compound  symmetry  theory  remark  V/N [Å3/atom]
ZnHg3S4  Amm2, #38  SevenNet-l3i5 (machine-learned potential)  -  25.2
CuIn3Y4  Im-3m, #229  DFT (r2SCAN)  -  25.4
Li3Mg5  Im-3m  DFT (PBEsol)  -  20.6
Bi2P2S3  C2/m, #12  DFT (PBEsol)  doubtful: the cells may differ in a second way, such as a distortion that only some of them made, so their differences needn't come from the stated change  21.2